formula; space group; method; softest optical mode frequency at q = 0 (negative if unstable) [cm^-1]
monoclinic MgCuO₂; Cm; MACE-MPA-0 (machine-learned potential); 80.79